Simulation summary

Crystal	Symmetry	System	Method	Remark	²⁹Si HFC Axx (principal value of smallest magnitude) [MHz]	²⁹Si principal hyperfine coupling constant (intermediate in magnitude) [MHz]	Largest-magnitude principal value of the ²⁹Si hyperfine tensor [MHz]
Si (elemental silicon)	-	Al interstitial defect, charge +2, spin 1/2, about Td symmetry, nucleus: Si with 4 Si at 2.36 to 2.43 Å and 1 Al at 2.48 Å, 2.48 Å from the atom with the most spin, mean of 4 alike	DFT-HSE06	the isotropic part lacks core polarization	-56.0	-58.2	-58.2
α-quartz silicon(IV) oxide	No. 154	F interstitial defect paired with a B substitutional on Si, charge -1, spin 1/2, about C1 symmetry, nucleus: Si with 5 O at 1.64 to 1.84 Å, 1.84 Å from the atom with the most spin	DFT-HSE06	the isotropic part lacks core polarization	51.4	57.0	58.2
β-trisilicon tetranitride	No. 176	Ti substitutional on Si, charge -2, spin 1, about Cs symmetry, nucleus: Si with 4 N at 1.64 to 1.77 Å, 2.97 Å from the atom with the most spin, mean of 2 alike	DFT-HSE06	the isotropic part lacks core polarization	-6.08	-6.89	-9.01
4H-carborundum	No. 186	O substitutional on C paired with a N substitutional on C, 4H polytype, charge 0, spin 1/2, on the hexagonal site of C and the quasi-cubic site of C, about Cs symmetry, nucleus: Si with 3 C at 1.86 to 2.00 Å and 1 Si at 2.47 Å, 2.47 Å from the atom with the most spin	DFT-HSE06	this charge is never the stable one; the isotropic part lacks core polarization	-22.2	-22.3	-28.6
sinoite (disilicon dinitride oxide)	-	vacant N site, charge +2, spin 1/2, about C1 symmetry, nucleus: Si with 1 O at 1.59 Å and 2 N at 1.68 to 1.69 Å, 3.09 Å from the atom with the most spin	DFT-HSE06	this charge is never the stable one; the isotropic part lacks core polarization	-118	-119	-177
zinc-blende SiGe	F-43m	interstitial Si, an ordered alloy, charge -1, spin 1/2, about C1 symmetry, nucleus: Si with 1 Si at 2.35 Å and 3 Ge at 2.41 Å, 4.34 Å from the atom with the most spin	DFT-HSE06	the state is in doubt; probably depends on the cell's size; the isotropic part lacks core polarization	-105	-106	-114